Simulation summary

ordered In0.25Ga0.5Al0.25 (R-3m)
functional: mBEEF
formation energy per atom: 0.09 eV per atom